Computed values

Crystal, Symmetry, Case, Theory, Remark, Specific surface energy [J m-2]
PtRh2V (100), #40, slab thickness = 8.6 Å, DFT-r2SCAN, -, 2.31
Cu8Ge, I4/mmm, "(100) surface, 11.4 Å film", DFT-HSE06, doubtful: it includes the strain energy of another functional's geometry, 1.38
NiFe3 (0001), #166, slab thickness = 4.0 Å, DFT (LDA), doubtful: it includes the strain energy of another functional's geometry, 3.41
In3Al2P2As3, Imm2, "(100) surface, 6.2 Å film", DFT-r2SCAN, -, 0.78
Ga4NiCa (001), #51, slab thickness = 20.5 Å, PET-OMat-S (machine-learned potential), -, 0.59
V2Al3, P4/m, "(110) surface, 8.5 Å film", DFT (LDA), doubtful: it includes the strain energy of another functional's geometry, 2.51
MgV4S8, F-43m, "(001) surface, 4.9 Å film", PBEsol+SOC, -, 0.40
W6Ta5Ti (001), #71, slab thickness = 13.6 Å, MACE-MPA-0 (machine-learned potential), -, 2.86
Cu2Ag2TeO6 (010), #12, slab thickness = 8.8 Å, DFT-PBEsol, not the ground state, 0.80
Au5Ta (010), #38, slab thickness = 7.0 Å, HSEsol, doubtful: it includes the strain energy of another functional's geometry, 1.44
PdPtTe4 (110), #12, slab thickness = 11.9 Å, BEEF-vdW, doubtful: it includes the strain energy of another functional's geometry, 0.65
AgScSe2 (100), #19, slab thickness = 4.0 Å, DFT-HSE06, -, 0.22
MgSc2B6, P6/mmm, "(10-10) surface, 14.0 Å film", HSEsol, doubtful: it includes the strain energy of another functional's geometry, 3.30
In2Hf5 (100), #12, slab thickness = 6.3 Å, HSE12s, doubtful: it includes the strain energy of another functional's geometry, 1.88
LaBa3O4 (010), #12, slab thickness = 3.8 Å, DFT-HSE06, doubtful: it includes the strain energy of another functional's geometry, 0.39
Y2Se3 (010), #15, slab thickness = 18.0 Å, mBEEF, doubtful: it includes the strain energy of another functional's geometry, 0.41
Sc4S (10-11), #166, slab thickness = 5.8 Å, DFT-PBEsol, "doubtful: the cells may differ in a second way, such as a distortion that only some of them made, so their differences needn't come from the stated change", 1.00
GeSiCSn (010), #25, slab thickness = 5.6 Å, DFT-PBEsol, -, 1.14
CoZrGe (010), #62, slab thickness = 5.8 Å, DFT-r2SCAN, -, 2.20
BaHAt (100), #129, slab thickness = 11.8 Å, DFT-HSE06, -, 0.33
LiCsSeO4 (110), #216, slab thickness = 14.4 Å, DFT (LDA), doubtful: it includes the strain energy of another functional's geometry, 0.34
Mo2V (010), #63, slab thickness = 6.5 Å, DFT (LDA), doubtful: it includes the strain energy of another functional's geometry, 3.42
InTi3 (111), #221, slab thickness = 4.7 Å, vdW-DF3-opt2, doubtful: it includes the strain energy of another functional's geometry, 1.80
ordered Ta1.5Nb0.5Mo (110), #123, slab thickness = 4.5 Å, vdW-DF-cx, doubtful: it includes the strain energy of another functional's geometry, 3.09